[r²SCAN] ordered MnS0.5Se0.5 (I41/amd) (remark: not the ground state): magnetic moment per atom = 2.50 μ_B/atom
[GGA-PBEsol] PuAl3 (Pm-3m) (remark: not the ground state): magnetic moment per atom = 1.37 μ_B/atom
[r2SCAN+rVV10] Fe3Pt2 (I4/mmm): magnetic moment per atom = 1.88 μ_B/atom
[TM] CoFeBi2O8 (Cmmm), at 1.5 GPa: magnetic moment per atom = 0.36 μ_B/atom
[BEEF-vdW] C14H20CuF12N2O2 (P2/c): magnetic moment per atom = 0.02 μ_B/atom
[r²SCAN] LaCoGe (P4/nmm), spins alternating (110) planes: magnetic moment per atom = 0.00 μ_B/atom
[TM] MnIrBi3 (Cmmm): magnetic moment per atom = 0.76 μ_B/atom
[LDA] MnSnSe4 (P2/m), spins up-up-down-down: magnetic moment per atom = 0.00 μ_B/atom
[r²SCAN] MnFeNi6 (P4/mmm): magnetic moment per atom = 1.32 μ_B/atom
[BEEF-vdW] Ru2Rh2Co (R3m): magnetic moment per atom = 0.39 μ_B/atom
[HSE] Ni3Co (P63/mmc): magnetic moment per atom = 1.08 μ_B/atom; vs observed: Ni3Co (Fm-3m): saturation moment per atom 0.9 μB (extrapolated to 0 K and infinite field, magnetic induction)
[rev-vdW-DF2] IrPO2F6 (Cmmm): magnetic moment per atom = 0.20 μ_B/atom